ordered W0.5Mo0.5Se2 (space group C2/m, #12), sheet, 1 layer; rev-vdW-DF2; E_vac − E_CBM: 3.88 eV
ordered FeS0.5Se0.5 (space group P4mm, #99), sheet, 3 layers; PBEsol (remark: doubtful); vacuum work function: 4.81 eV
ordered SnSe1.25S0.75 (space group P1, #1); r2SCAN; atomic volume: 31.1 Å³ per atom
CdI2-type HfS2, sheet, 3 layers; r2SCAN+D3(BJ); IP: 6.68 eV